Computed values

r2SCAN + SOC predicts that triclinic MgC20N2F28 in P-1 has a valence spin splitting of 0.00 meV, a valence spin splitting coefficient α of 0.00 eV Å, a conduction spin splitting of 0.00 meV and a conduction spin splitting coefficient α of 0.00 eV Å. r2SCAN + SOC predicts that monoclinic K2Hg2TeO6 in C2/m has a valence spin splitting of 0.00 meV, a valence spin splitting coefficient α of 0.00 eV Å, a conduction spin splitting of 0.00 meV and a conduction spin splitting coefficient α of 0.00 eV Å.